Calculated properties

compound  space group  system  method  result
monoclinic Ba2SrWO6  C2/m  ε_biax = +2.25% in the (010) plane, all other strains zero  DFT (LDA)  E_strain 13.33 meV per atom; mean biaxial stress (tension positive) 5.833 GPa
tetragonal CSe2  P4_2/mnm  +0.75% shear, axes [110] and [001]  HSE06+BSE  Eb^exc of the direct-exciton ground state 2.233 eV
tetragonal LiF5  I4_1/amd  -  r2SCAN+D3(BJ)  effective mass of electrons 0.54 m0
tetragonal Ca4SbAsBr2  I-4m2  -  DFT (LDA)  formation energy per atom -1.7 eV per atom